Simulation summary

C2 Mo1 Re1 Se2 [P2/m] by LDA => mean distance from the Re site to its 2 nearest neighbours 1.976 Å